Simulation summary

- layer of (100)-oriented o-Hf0.5Zr0.5O2 with an amorphous SiO2 underlayer, Hf atom (bonded to 6 O at 1.99 to 2.59 Å and 1 H at 2.03 Å; bonded to the added H; 0.8 Å into the orthorhombic Hf0.5Zr0.5O2 from the interface) at an O vacancy with added 2 H (charge +2; at the interface) in a stack: r2SCAN ΔSCF on HSE06 geometries (remark: atoms' shifts narrowly missed their lab check; one small model of the interface; the alloy is an ordered stand-in; the frozen core made Hf's shifts 21% too large in test molecules) Hf 4f chemical shift relative to the same atom in the absence of the defect 0.35 eV
- HfO2 film on the GaN(0001) substrate, Hf atom (bonded to 5 O at 1.90 to 2.23 Å and 1 Ga at 2.96 Å; 1.9 Å from the defect's centre; 1.9 Å into the amorphous HfO2 from the interface at the Ga face (0001) of GaN) at an O vacancy (charge 0; 2.5 Å into the amorphous HfO2 from the interface at the Ga face (0001) of GaN) in a stack: PBEsol ΔSCF on HSE06 geometries (remark: atoms' shifts narrowly missed their lab check; one small model of the interface; atoms move off their sites; the frozen core made Hf's shifts 21% too large in test molecules) Hf 4f chemical shift relative to the same atom in the absence of the defect -0.23 eV, initial-state contribution to the Hf 4f core-level shift relative to the same atom without the defect -0.04 eV, ΔE_B^final(Hf 4f), screening term only, vs. the same atom without the defect -0.19 eV
- m-HfO2(010) sandwiched by Pt(111) electrodes, Hf atom (bonded to 7 O at 2.08 to 2.22 Å; 1.9 Å from the defect's centre; 5.1 Å into the monoclinic HfO2(010) from the electrode's outer plane) at an O vacancy (4.1 Å into the monoclinic HfO2(010) from the electrode's outer plane) in a stack: r2SCAN ΔSCF (remark: atoms' shifts narrowly missed their lab check; one small model of the interface; atoms move off their sites; the defect has rebonded away from its first site; the shift's zero is unsure by a few tenths of an eV; the frozen core made Hf's shifts 21% too large in test molecules) Hf 4f core-level shift relative to the mean binding energy 3 to 5.5 Å from the metal in defect-free monoclinic HfO2(010) 0.36 eV
- wurtzite AlN (P63mc), vacancy–Hf complex (V_N–Hf_Al), charge -2, atom: Hf with 4 N at 2.13 to 2.94 Å and 3 Al at 2.70 to 2.76 Å, part of the defect: r2SCAN ΔSCF (remark: such values missed their lab check, which had only other elements; the frozen core may make Hf's shifts 10 to 20% too large) Hf 4f core-level binding energy shift relative to substitutional Hf on the Al site in charge state +1 -3.69 eV, initial-state Hf 4f binding-energy shift with respect to the Hf_Al defect with charge +1 -3.06 eV, final-state component of the Hf 4f CLS (vs. Hf_Al with q = +1) -0.63 eV
- HfO2 (monoclinic, (001) orientation) on SiO2 (amorphous), Hf atom (bonded to 1 H at 1.99 Å and 7 O at 2.07 to 2.39 Å; bonded to the added H; 4.2 Å into the monoclinic HfO2 from the interface) at interstitial H (charge -1; 4.5 Å into the monoclinic HfO2 from the interface) in a stack: r2SCAN ΔSCF on HSE06 geometries (remark: atoms' shifts narrowly missed their lab check; one small model of the interface; the frozen core made Hf's shifts 21% too large in test molecules) Hf 4f XPS chemical shift from the mean line inside the monoclinic HfO2 layer of the defect-free stack -0.47 eV
- amorphous HfO2/amorphous In2O3 heterostructure, Hf atom (bonded to 6 O at 1.96 to 2.33 Å; 2.3 Å from the defect's centre; 0.6 Å into the amorphous HfO2 from the interface) at an O vacancy (charge 0; 1.3 Å into the amorphous In2O3 from the interface) in a stack: HSE06 ΔSCF (remark: atoms' shifts narrowly missed their lab check; one small model of the interface; the frozen core made Hf's shifts 21% too large in test molecules) Hf 4f chemical shift relative to the same atom in the absence of the defect -0.15 eV
- amorphous HfO2 on amorphous Al2O3, Hf atom (bonded to 6 O at 2.05 to 2.26 Å; 2.6 Å from the defect's centre; 3.4 Å into the amorphous HfO2 from the interface) at an O vacancy (charge 0; 5.1 Å into the amorphous HfO2 from the interface) in a stack: r2SCAN ΔSCF on HSE06 geometries (remark: atoms' shifts narrowly missed their lab check; one small model of the interface; the frozen core made Hf's shifts 21% too large in test molecules) Hf 4f binding energy shift relative to the average inside the defect-free amorphous HfO2 -0.41 eV
- HfO2/SiO2 bilayer on (001)-oriented Si0.75Ge0.25 epitaxially strained to the Si lattice, Hf atom (bonded to 6 O at 1.97 to 2.20 Å; 4.9 Å into the amorphous HfO2 from the SiO2/HfO2 interface nearest the channel's upper face) in a stack: HSE06 ΔSCF (remark: atoms' shifts narrowly missed their lab check; one small model of the interface; the alloy is an ordered stand-in; a final state kept from drawing electrons into an empty level; the frozen core made Hf's shifts 21% too large in test molecules) Hf 4f core-level shift with respect to the mean binding energy in the a-HfO2 interior 0.07 eV
- monoclinic HfO2 (P21/c), C on O's site next to Ti on Hf's site, charge -2, on the O site with 4 Hf at 2.14 to 2.25 Å, atom: Hf with 6 O at 2.06 to 2.27 Å and 1 C at 2.17 Å, 2.2 Å from the defect: r2SCAN ΔSCF (remark: such values missed their lab check, which had only other elements; the frozen core may make Hf's shifts 10 to 20% too large) Hf 4f core-level shift (CLS) referenced to the ideal bulk crystal -1.23 eV, initial-state contribution to the Hf 4f core-level shift relative to the perfect crystal -0.92 eV, final-state contribution to the Hf 4f core-level shift relative to the perfect crystal -0.31 eV
- amorphous HfO2 on monolayer WSe2, Hf atom (bonded to 6 O at 2.01 to 2.18 Å; 2.2 Å from the defect's centre; 6.0 Å into the amorphous HfO2 from the interface) at an O vacancy (charge +2; 6.4 Å into the amorphous HfO2 from the interface) in a stack: r2SCAN ΔSCF on HSE06+D3(BJ) geometries (remark: atoms' shifts narrowly missed their lab check; one small model of the interface; includes a wider rearrangement of the stack; an unsure alignment; atoms move off their sites; the defect has rebonded away from its first site; the frozen core made Hf's shifts 21% too large in test molecules) Hf 4f binding energy shift relative to the average inside the defect-free amorphous HfO2 0.18 eV
- film of HfO2 on SiO2-covered Si(110), Hf atom (bonded to 5 O at 1.97 to 2.22 Å; 2.3 Å from the defect's centre; 1.4 Å into the amorphous HfO2 from the SiO2/HfO2 interface nearest the channel's upper face) at an O vacancy (charge 0; 0.6 Å into the amorphous SiO2 from the SiO2/HfO2 interface nearest the channel's upper face) in a stack: PBEsol ΔSCF on HSE06 geometries (remark: atoms' shifts narrowly missed their lab check; one small model of the interface; without the defect, a final state kept from drawing electrons into an empty level; a final state kept from drawing electrons into an empty level; the frozen core made Hf's shifts 21% too large in test molecules) Hf 4f chemical shift relative to the same atom in the absence of the defect -0.36 eV, initial-state contribution to the Hf 4f core-level shift relative to the same atom without the defect -0.13 eV, ΔE_B^final(Hf 4f), screening term only, vs. the same atom without the defect -0.23 eV
- m-ZrO2, Hf–Cl complex (Hf_Zr–Cl_O), charge +1, on the O site with 3 Zr at 2.05 to 2.16 Å, atom: Hf with 6 O at 2.03 to 2.32 Å and 1 Cl at 2.42 Å, part of the defect: HSE06 ΔSCF on r2SCAN geometries (remark: such values missed their lab check, which had only other elements; the frozen core may make Hf's shifts 10 to 20% too large) Hf 4f core-level binding energy shift relative to substitutional Hf on the Zr site in charge state 0 0.27 eV
- HfZrO4 (Pc), vacancy–La complex (V_O–La_Zr), polar orthorhombic phase, Hf and Zr in alternate (001) planes, charge +1, on the O site with 2 Zr at 2.04 to 2.16 Å and 1 Hf at 2.13 Å, atom: Hf with 6 O at 2.02 to 2.15 Å, 2.4 Å from the defect: r2SCAN ΔSCF (remark: such values missed their lab check, which had only other elements; the frozen core may make Hf's shifts 10 to 20% too large) Hf 4f core-level shift (CLS) referenced to the ideal bulk crystal 0.18 eV, initial-state contribution to the Hf 4f core-level shift relative to the perfect crystal 0.18 eV, final-state contribution to the Hf 4f core-level shift relative to the perfect crystal 0.00 eV
- A-La2O3, Hf–F complex (Hf_La–F_O), charge +2, on the O site with 6 La at 2.73 Å, atom: Hf with 6 O at 2.04 to 2.20 Å, part of the defect: PBEsol ΔSCF on r2SCAN geometries (remark: such values missed their lab check, which had only other elements; the frozen core may make Hf's shifts 10 to 20% too large) Hf 4f core-level binding energy shift relative to substitutional Hf on the La site in charge state +1 0.16 eV
- amorphous HfO2 film on a monolayer of MoS2, Hf atom (bonded to 6 O at 2.07 to 2.21 Å; 2.1 Å from the defect's centre; 5.3 Å into the amorphous HfO2 from the interface) at an O vacancy (charge 0; 5.1 Å into the amorphous HfO2 from the interface) in a stack: HSE06 ΔSCF on HSE06+D3(BJ) geometries (remark: atoms' shifts narrowly missed their lab check; one small model of the interface; the frozen core made Hf's shifts 21% too large in test molecules) Hf 4f binding energy shift relative to the average inside the defect-free amorphous HfO2 -0.83 eV
- metal-insulator-metal stack (monoclinic HfO2(010), W(110) electrodes, O excess of 5.6 atoms/nm²), Hf atom (bonded to 6 O at 2.01 to 2.74 Å and 1 W at 3.22 Å; 2.0 Å from the defect's centre; 2.6 Å into the monoclinic HfO2(010) from the electrode's outer plane) at an O vacancy (1.9 Å into the monoclinic HfO2(010) from the electrode's outer plane) in a stack: PBEsol ΔSCF on r2SCAN geometries (remark: atoms' shifts narrowly missed their lab check; one small model of the interface; a final state screened by an electron from the metal, up to 1 eV under the poorly screened one; the frozen core made Hf's shifts 21% too large in test molecules) Hf 4f chemical shift relative to the same atom in the absence of the defect -0.02 eV, initial-state contribution to the Hf 4f core-level shift relative to the same atom without the defect 0.29 eV, ΔE_B^final(Hf 4f), screening term only, vs. the same atom without the defect -0.31 eV